Calculated properties

| crystal | symmetry | method | result |
|---|---|---|---|
| hexagonal MoB2 | P6_3/mmc, No. 194 | DFT-r2SCAN | ε_2^inter(0.5 eV) 37; ε_2^inter(0.75 eV) 79; ε_2^inter(1 eV) 42; ε_2^inter(1.25 eV) 30; ε_2^inter(1.5 eV) 21; ε_2^inter(2 eV) 14 |
| orthorhombic Ir3RuSi2 | Pmc2_1, No. 26 | DFT-r2SCAN | ε_2^inter(3 eV) 20; ε_2^inter(5 eV) 11 |
| orthorhombic Pd4Sc2CaGe4 | Immm, No. 71 | DFT-r2SCAN | ε_2^inter(3 eV) 14; ε_2^inter(5 eV) 7.2 |
| tetragonal RhRuMn2 | P4/mmm, No. 123 | DFT-r2SCAN | ε_2^inter(3 eV) 18; ε_2^inter(5 eV) 9.8 |
| orthorhombic PtIr4 | Immm, No. 71 | DFT-r2SCAN | ε_2^inter(0.5 eV) 196; ε_2^inter(0.75 eV) 97; ε_2^inter(1 eV) 57; ε_2^inter(1.25 eV) 42; ε_2^inter(1.5 eV) 37; ε_2^inter(2 eV) 31 |
| tetragonal Sn6Rh4Zr | I-42m, No. 121 | DFT-r2SCAN | ε_2^inter(3 eV) 17; ε_2^inter(5 eV) 10 |
| Pd5Pt5In2 | C2/m | DFT-r2SCAN | ε_2^inter(0.5 eV) 110; ε_2^inter(0.75 eV) 65; ε_2^inter(1 eV) 47; ε_2^inter(1.25 eV) 34; ε_2^inter(1.5 eV) 28; ε_2^inter(2 eV) 19 |
| tetragonal GaInAu2Ca | P4/nmm, No. 129 | DFT-r2SCAN | ε_2^inter(3 eV) 5.3; ε_2^inter(5 eV) 5.3 |
| NaYCu2P2 | P-3m1 | DFT-r2SCAN | ε_2^inter(3 eV) 7.4; ε_2^inter(5 eV) 6.6 |
| tetragonal Ru3NbTa4 | P4/mmm, No. 123 | DFT-r2SCAN | ε_2^inter(3 eV) 25; ε_2^inter(5 eV) 15 |
| Ca4PdIn3 | P4/mmm | DFT-r2SCAN | ε_2^inter(3 eV) 7.4; ε_2^inter(5 eV) 4.2 |
| monoclinic In2Ni2Mg | P2_1/m, No. 11 | DFT-r2SCAN | ε_2^inter(3 eV) 16; ε_2^inter(5 eV) 8.0 |
| rhombohedral Pt9Mg2Y | R-3m, No. 166 | DFT-r2SCAN | ε_2^inter(0.5 eV) 76; ε_2^inter(0.75 eV) 78; ε_2^inter(1 eV) 63; ε_2^inter(1.25 eV) 40; ε_2^inter(1.5 eV) 33; ε_2^inter(2 eV) 23 |
| monoclinic ZrSc5Sb6 | C2/m, No. 12 | r2SCAN+rVV10 | ε_2^inter(3 eV) 14; ε_2^inter(5 eV) 7.5 |
| hexagonal Ta2MgN3 | P6_3/mcm, No. 193 | DFT-r2SCAN | ε_2^inter(3 eV) 12; ε_2^inter(5 eV) 7.3 |
| hexagonal Fe3Mg2Ge | P6_3/mmc, No. 194 | DFT-r2SCAN | ε_2^inter(3 eV) 16; ε_2^inter(5 eV) 9.6 |
| tetragonal Al2HfSc | P4/mmm, No. 123 | DFT-r2SCAN | ε_2^inter(0.5 eV) 25; ε_2^inter(0.75 eV) 22; ε_2^inter(1 eV) 37; ε_2^inter(1.25 eV) 27; ε_2^inter(1.5 eV) 17; ε_2^inter(2 eV) 19 |
| rhombohedral Zn2RhBa | R-3m, No. 166 | DFT-r2SCAN | ε_2^inter(0.5 eV) 43; ε_2^inter(0.75 eV) 30; ε_2^inter(1 eV) 22; ε_2^inter(1.25 eV) 24; ε_2^inter(1.5 eV) 19; ε_2^inter(2 eV) 14 |
| tetragonal In2AgLa | I4/mmm, No. 139 | DFT-r2SCAN | ε_2^inter(0.5 eV) 65; ε_2^inter(0.75 eV) 54; ε_2^inter(1 eV) 59; ε_2^inter(1.25 eV) 41; ε_2^inter(1.5 eV) 31; ε_2^inter(2 eV) 17 |
| tetragonal Al2NbSc | P4/mmm, No. 123 | DFT-r2SCAN | ε_2^inter(0.5 eV) 56; ε_2^inter(0.75 eV) 33; ε_2^inter(1 eV) 29; ε_2^inter(1.25 eV) 19; ε_2^inter(1.5 eV) 18; ε_2^inter(2 eV) 16 |
| orthorhombic AuAg2 | Immm, No. 71 | DFT-r2SCAN | ε_2^inter(3 eV) 3.9; ε_2^inter(5 eV) 4.3 |
| trigonal Bi2La3S | P-3m1, No. 164 | r2SCAN+rVV10 | ε_2^inter(3 eV) 9.9; ε_2^inter(5 eV) 8.7 |
| rhombohedral GaGeSb | R-3m, No. 166 | r2SCAN+rVV10 | ε_2^inter(0.5 eV) 1.1; ε_2^inter(0.75 eV) 3.3; ε_2^inter(1 eV) 2.3; ε_2^inter(1.25 eV) 2.3; ε_2^inter(1.5 eV) 3.9; ε_2^inter(2 eV) 9.7 |
| orthorhombic Sn2Rh2Ba | Fddd, No. 70 | DFT-r2SCAN | ε_2^inter(0.5 eV) 55; ε_2^inter(0.75 eV) 33; ε_2^inter(1 eV) 20; ε_2^inter(1.25 eV) 15; ε_2^inter(1.5 eV) 15; ε_2^inter(2 eV) 10 |
| rhombohedral SnZr6N | R-3, No. 148 | DFT-r2SCAN | ε_2^inter(3 eV) 15; ε_2^inter(5 eV) 7.4 |
| hexagonal Ta4AlS8 | P6_3/mmc, No. 194 | DFT-r2SCAN | ε_2^inter(0.5 eV) 1.8; ε_2^inter(0.75 eV) 0.57; ε_2^inter(1 eV) 0.35; ε_2^inter(1.25 eV) 1.2; ε_2^inter(1.5 eV) 3.5; ε_2^inter(2 eV) 1.5 |
| BaYCu10 | Pmmm | DFT-r2SCAN | ε_2^inter(0.5 eV) 104; ε_2^inter(0.75 eV) 59; ε_2^inter(1 eV) 30; ε_2^inter(1.25 eV) 18; ε_2^inter(1.5 eV) 12; ε_2^inter(2 eV) 9.5 |
| monoclinic ZnPt6Ba2Ge | C2/m, No. 12 | DFT-r2SCAN | ε_2^inter(3 eV) 14; ε_2^inter(5 eV) 5.0 |
| tetragonal Pd2MgTe | P4/mmm, No. 123 | DFT-r2SCAN | ε_2^inter(3 eV) 13; ε_2^inter(5 eV) 5.6 |
| cubic AlAuPtTi | F-43m, No. 216 | DFT-r2SCAN | ε_2^inter(0.5 eV) 31; ε_2^inter(0.75 eV) 46; ε_2^inter(1 eV) 39; ε_2^inter(1.25 eV) 20; ε_2^inter(1.5 eV) 17; ε_2^inter(2 eV) 12 |
| rhombohedral PdRh2Cr | R-3m, No. 166 | DFT-r2SCAN | ε_2^inter(0.5 eV) 153; ε_2^inter(0.75 eV) 83; ε_2^inter(1 eV) 60; ε_2^inter(1.25 eV) 51; ε_2^inter(1.5 eV) 39; ε_2^inter(2 eV) 29 |
| Zr5Si3B | P63/mcm | DFT-r2SCAN | ε_2^inter(3 eV) 16; ε_2^inter(5 eV) 12 |